Co_{Zn} in ilmenite SnZnO3 (with 7.14% cobalt) was studied in PBEsol (remark: doubtful: the moment doesn't fit the electron count, so bands are partly filled on this k-mesh), where its total spin magnetic moment of the cell equals 3.25 Bohr magnetons and its largest atomic spin magnetic moment equals 2.642 Bohr magnetons.